DFT results

aqueous [As(HO2)3(OH)3]⁻ (octahedral, singlet, ligand bound by 3 O, protonated at O ×3; ligand, in any protonation state: peroxide) was studied in ωB97M-V/SMD//B3LYP-D4 with no outer waters, where its lowest Wiberg bond order from As to the ligand's O equals 0.52, its highest Wiberg bond order from As to the ligand's O equals 0.54, its minimum arsenic–hydroxide Wiberg bond index equals 0.65 and its max. WBI(As–OH) equals 0.66.